[r2SCAN+rVV10] NMe3 adsorbed on α-cristobalite SiO2(101) with 4.9 single silanols per nm², coverage 0.61 per nm², intact: deformation energy of the surface = 0.32 eV, deformation energy of the adsorbate = 0.02 eV, interaction energy of the deformed adsorbate and surface = -1.21 eV, nonlocal dispersion term of the adsorption energy = -0.22 eV
[r2SCAN+rVV10] SiH(NMe2)3 adsorbed on amorphous HfO2 with 6.7 OH per nm², 0.84 intact molecules per nm² (remark: one small patch, and a learned potential made the glass): deformation energy of the surface = 0.12 eV, deformation energy of the adsorbate = 0.11 eV, interaction energy of the deformed adsorbate and surface = -1.47 eV, nonlocal dispersion term of the adsorption energy = -0.70 eV
[r2SCAN+rVV10] InMe2(OiPr) adsorbed on hydroxylated α-Al2O3(0001), with 15.3 bridging OH per nm², 0.73 intact molecules per nm²: deformation energy of the surface = 0.40 eV, deformation energy of the adsorbate = 0.64 eV, interaction energy of the deformed adsorbate and surface = -3.07 eV, nonlocal dispersion term of the adsorption energy = -0.57 eV
[r2SCAN+rVV10] H2O on the Si(100)-(2×1):H surface, one H on every dimer atom, 0.85 intact molecules per nm²: deformation energy of the surface = 0.01 eV, deformation energy of the adsorbate = 0.00 eV, interaction energy of the deformed adsorbate and surface = -0.26 eV, nonlocal dispersion term of the adsorption energy = -0.10 eV, zero-point energy change on adsorption = 0.05 eV, highest harmonic wavenumber of the adsorbate = 3840 cm-1